We ran PBEsol on the band of the antisymmetric N-H stretch of hydrogen-bonded NH2 bonded to Si (one mode per cell) at the reacting site before the step N-H* + HfCl4 → N-HfCl3* + HCl on amorphous Si$_{3}$N$_{4}$ with 4.3 NH$_{2}$/nm² and 4.3 NH/nm² (A$_{cell}$ = 1.2 nm²) (remark: not checked against measurements; one small patch, and a learned potential made the glass) and found that its I$_{IR}$ per cell (E ⊥ surface) is 2.4 km/mol. We ran PBEsol on the band of the antisymmetric Si-O stretch of O bonded to C and Si (mixed with the O-C stretch of CH3 bonded to O; one mode per cell) at the reacting site after the step O-H* + SiPh(OMe)3 → O-SiPh(OMe)2* + MeOH on amorphous SiO2 with 4.1 OH per nm² (1.5 nm² cell) (remark: not checked against measurements; one small patch, and a learned potential made the glass; the product may have lower forms) and found that its I$_{IR}$ per cell (E ⊥ surface) is 40 km/mol. We ran PBEsol on the band of the bend of OH bonded to two Hf (the highest in wavenumber of 5 such; one mode per cell) at the reacting site before the step O-HfCl3* + H2O → O-HfCl2(OH)* + HCl (earlier: HfCl4 binds at O-H and loses Cl as HCl) on amorphous HfO$_{2}$ with 6.7 OH/nm² (A$_{cell}$ = 1.2 nm²) (remark: not checked against measurements; one small patch, and a learned potential made the glass; rough, from few k-points) and found that its IR intensity per cell summed over both in-plane directions is 190 km/mol. We ran PBEsol on the band of the bend of CH bonded to two C and two Mo (mixed with the bend of CH bonded to two C and Mo; C-C stretch of CH bonded to two C and Mo; the 4th highest in wavenumber of 7 such; 2 modes per cell) at the reacting site after the step RuCp2 → Ru(C5H5)* + C5H5* on bare Mo(110) (1.1 nm² cell) (remark: not checked against measurements; the product may have lower forms) and found that its I$_{IR}$ per cell (E ⊥ surface) is 0.9 km/mol. When the band of the antisymmetric C-H stretch of CH3 bonded to Si (6 modes per cell) at the reacting site after the step SiMe3(NMe2) → SiMe3* + NMe2* on InP(110), clean surface (A$_{cell}$ = 1.5 nm²) is calculated with PBEsol (remark: not checked against measurements; the product may have lower forms), the I$_{IR}$ per cell (E ⊥ surface) is 6.4 km/mol. We ran PBEsol on the band of the antisymmetric deformation of CH3 bonded to Al and Rh (mixed with the antisymmetric deformation of CH3 bonded to Al; the higher in wavenumber of 2 such; one mode per cell) at the reacting site before the step Cl* + AlMe2* → AlMe2Cl (earlier: AlMe2Cl monomer dissociates at its bond to Cl) on clean (111) surface of rhodium (A$_{cell}$ = 1.0 nm²) (remark: not checked against measurements) and found that its I$_{IR}$ per cell (E ⊥ surface) is 0.0 km/mol. When the band of the symmetric Si-C stretch of CH3 bonded to Si (one mode per cell) at the reacting site after the step SiMe3(NMe2) → SiMe3* + NMe2* on GaN(10-10), clean surface (A$_{cell}$ = 1.0 nm²) is calculated with r²SCAN+rVV10 (remark: not checked against measurements; the product may have lower forms), the I$_{IR}$ per cell (E ⊥ surface) is 4.6 km/mol. We ran rev-vdW-DF2 on the band of the bend of SiH bonded to Ge and two Si (2 modes per cell) at the reacting site after the step H* + H* → H2(g) (at two bonded surface atoms (Ge-H and Ge-H)) on H-covered Si(110) (1.3 nm² cell) (remark: not checked against measurements; the product may have lower forms) and found that its I$_{IR}$ per cell (E ⊥ surface) is 1.3 km/mol. When the band of the Ga-O stretch of OH bonded to Ga (one mode per cell) at the reacting site before the step O-H* + Si2Cl6 → O-Si(SiCl3)Cl2* + HCl (SiCl3 = trichlorosilyl) on amorphous InGaZnO$_{4}$ with 6.9 OH/nm² (A$_{cell}$ = 1.2 nm²) is calculated with rev-vdW-DF2 (remark: not checked against measurements; one small patch, and a learned potential made the glass), the I$_{IR}$ per cell (E ⊥ surface) is 21 km/mol. When the band of the S-H stretch of hydrogen-bonded SH2 bonded to Zn (the higher in wavenumber of 2 such; one mode per cell) at the reacting site before the step S-H* + HfCl4 → S-HfCl3* + HCl on ZnS(110) (B3 structure) with a partially dissociated H$_{2}$S layer (1:1 with surface Zn, one-third present as SH + H) (A$_{cell}$ = 1.2 nm²) is calculated with PBEsol (remark: not checked against measurements), the I$_{IR}$ per cell (E ⊥ surface) is 41 km/mol. When the band of the bend of CH bonded to two C (the 5th highest in wavenumber of 8 such; 2 modes per cell) at the reacting site after the step aniline → NHPh* + H* (aniline dissociates at a bond to H) on clean (111) surface of copper (A$_{cell}$ = 0.9 nm²) is calculated with r²SCAN+rVV10 (remark: not checked against measurements; the product may have lower forms), the I$_{IR}$ per cell (E ⊥ surface) is 0.1 km/mol. When the band of the scissor of CH2 bonded to two C (mixed with the bend of CH bonded to two C and Ru; 2 modes per cell) at the reacting site after the step Ru(chd)(CO)3 → Ru(chd)(CO)2* + CO (chd = 1,3-cyclohexadiene) on hydroxylated α-Al2O3(0001), with 15.3 bridging OH per nm² (1.4 nm² cell) is calculated with r²SCAN+rVV10 (remark: not checked against measurements; the product may have lower forms), the I$_{IR}$ per cell (E ⊥ surface) is 2.5 km/mol.